DFT results

According to r2SCAN, Ge at the bcc Mo Σ3(110) twist grain boundary (solute concentration at the boundary of 1 atom/0.84 nm²) (remark: only its sign was checked against measurements) has a ΔW_sep per solute atom (Rice-Wang), solute at the most stable site of either fracture surface, negative for embrittlement of -1.44 eV and a work of separation with solute minus that without, per area (solute at the most stable site of either fracture surface) of -0.27 J/m². At the PBEsol level, the fcc Cu Σ19(331)[11̄0] STGB containing a solute In atom (solute concentration at the boundary of 1 atom/1.11 nm²) (remark: only its sign in r2SCAN was checked against measurements) shows a ΔW_sep per solute atom (Rice-Wang), solute at the most stable site of either fracture surface, negative for embrittlement of -0.81 eV. According to r2SCAN, W segregated at the Σ3 (111)[11̄0] symmetric tilt grain boundary in fcc Ir (solute concentration at the boundary of 1 atom/0.77 nm²) (remark: only its sign was checked against measurements) has a ΔW_sep per solute atom (Rice-Wang), solute at the most stable site of either fracture surface, negative for embrittlement of -0.28 eV and a work of separation with solute minus that without, per area (solute at the most stable site of either fracture surface) of -0.06 J/m².